{"formula": "glassy GeSbTeSe (atomic ratio Ge:Sb:Te:Se = 27:7:10:56)", "xc": "r2SCAN with HSE06's shift", "remark": "a learned potential made the glass; this method failed a lab check: Tauc gap, between like materials", "calculated Tauc optical gap [eV]": 1.311}
{"formula": "glassy GeSbTe (atomic ratio Ge:Sb:Te = 11:15:74)", "xc": "r2SCAN with HSE06's shift", "remark": "a learned potential made the glass; this method failed a lab check: Tauc gap, between like materials", "calculated Tauc optical gap [eV]": 0.628}
{"formula": "amorphous Al36Zr33Hf31 oxide", "xc": "r2SCAN with HSE06's shift", "remark": "a learned potential made the glass", "calculated Tauc optical gap [eV]": 5.365, "n at 633 nm": 2.008}
{"formula": "glassy GeSiSe (atomic ratio Ge:Si:Se = 44:16:40)", "xc": "r2SCAN with HSE06's shift", "remark": "a learned potential made the glass; this method failed a lab check: Tauc gap, between like materials", "calculated Tauc optical gap [eV]": 0.919}
{"formula": "glassy Si–Y–O–N (27.5 at.% Si, 14.2 at.% Y, 22.1 at.% O and 36.1 at.% N)", "xc": "r2SCAN with HSE06's shift", "remark": "a learned potential made the glass", "calculated Tauc optical gap [eV]": 4.506, "n at 633 nm": 2.017}
{"formula": "amorphous Si59Al41 oxynitride with 47% N", "xc": "r2SCAN with HSE06's shift", "remark": "a learned potential made the glass", "calculated Tauc optical gap [eV]": 5.116, "n at 633 nm": 1.813}
{"formula": "glassy Ta20.6Si9.3O70.1", "xc": "r2SCAN with HSE06's shift", "remark": "a learned potential made the glass", "calculated Tauc optical gap [eV]": 4.908, "n at 633 nm": 1.913}
{"formula": "glassy Si–Mg–O–N (24.7 at.% Si, 18.6 at.% Mg, 34 at.% O and 22.7 at.% N)", "xc": "r2SCAN with HSE06's shift", "remark": "a learned potential made the glass", "calculated Tauc optical gap [eV]": 4.938, "n at 633 nm": 1.746}
{"formula": "glassy Zr19.7Nb6.5Hf6.1O67.7", "xc": "r2SCAN with HSE06's shift", "remark": "a learned potential made the glass", "calculated Tauc optical gap [eV]": 4.450, "n at 633 nm": 2.196}
{"formula": "amorphous La60Hf40 oxynitride with 7% N", "xc": "r2SCAN with HSE06's shift", "remark": "a learned potential made the glass", "calculated Tauc optical gap [eV]": 4.336, "n at 633 nm": 2.115}
{"formula": "glassy GeSiAsS (atomic ratio Ge:Si:As:S = 20:15:17:48)", "xc": "r2SCAN with HSE06's shift", "remark": "a learned potential made the glass; this method failed a lab check: Tauc gap, between like materials", "calculated Tauc optical gap [eV]": 1.618}
{"formula": "glassy PTeSe (atomic ratio P:Te:Se = 13:78:9)", "xc": "r2SCAN with HSE06's shift", "remark": "a learned potential made the glass; this method failed a lab check: Tauc gap, between like materials", "calculated Tauc optical gap [eV]": 0.354}
{"formula": "glassy Al–Hf–Si–O–N (20.3 at.% Al, 10.3 at.% Hf, 9.1 at.% Si, 42.2 at.% O and 18.1 at.% N)", "xc": "r2SCAN with HSE06's shift", "remark": "a learned potential made the glass", "calculated Tauc optical gap [eV]": 4.406, "n at 633 nm": 1.925}
{"formula": "amorphous Ta91Nb9 oxide", "xc": "r2SCAN with HSE06's shift", "remark": "a learned potential made the glass", "calculated Tauc optical gap [eV]": 4.567, "n at 633 nm": 2.104}
{"formula": "glassy GeTeSe (atomic ratio Ge:Te:Se = 34:50:16)", "xc": "r2SCAN with HSE06's shift", "remark": "a learned potential made the glass; this method failed a lab check: Tauc gap, between like materials", "calculated Tauc optical gap [eV]": 0.676}
{"formula": "glassy Al–B–O–N (24.8 at.% Al, 19.5 at.% B, 34 at.% O and 21.7 at.% N)", "xc": "r2SCAN with HSE06's shift", "remark": "a learned potential made the glass", "calculated Tauc optical gap [eV]": 5.137, "n at 633 nm": 1.768}
{"formula": "glassy Si12.9Hf12.6Al9.4O65.1", "xc": "r2SCAN with HSE06's shift", "remark": "a learned potential made the glass", "calculated Tauc optical gap [eV]": 5.973, "n at 633 nm": 1.743}
{"formula": "glassy Si16.1Al10.2Zr8.8O65", "xc": "r2SCAN with HSE06's shift", "remark": "a learned potential made the glass", "calculated Tauc optical gap [eV]": 5.698, "n at 633 nm": 1.730}
{"formula": "amorphous Sb36Ga22Te42", "xc": "r2SCAN with HSE06's shift", "remark": "a learned potential made the glass; this method failed a lab check: Tauc gap, between like materials", "calculated Tauc optical gap [eV]": 0.621}
{"formula": "glassy Ta25.6Bi4.2O70.2", "xc": "r2SCAN with HSE06's shift", "remark": "a learned potential made the glass", "calculated Tauc optical gap [eV]": 4.489, "n at 633 nm": 2.142}
{"formula": "glassy GeSiSbSe (atomic ratio Ge:Si:Sb:Se = 13:20:25:42)", "xc": "r2SCAN with HSE06's shift", "remark": "a learned potential made the glass; this method failed a lab check: Tauc gap, between like materials", "calculated Tauc optical gap [eV]": 0.944}
{"formula": "amorphous Ta56Ge33Ti11 oxide", "xc": "r2SCAN with HSE06's shift", "remark": "a learned potential made the glass", "calculated Tauc optical gap [eV]": 4.711, "n at 633 nm": 1.964}
{"formula": "glassy Zr–Al–O–N (33.8 at.% Zr, 1.8 at.% Al, 52.8 at.% O and 11.6 at.% N)", "xc": "r2SCAN with HSE06's shift", "remark": "a learned potential made the glass", "calculated Tauc optical gap [eV]": 3.654, "n at 633 nm": 2.355}
{"formula": "glassy GeAsSe (atomic ratio Ge:As:Se = 21:18:61)", "xc": "r2SCAN with HSE06's shift", "remark": "a learned potential made the glass; this method failed a lab check: Tauc gap, between like materials", "calculated Tauc optical gap [eV]": 1.700}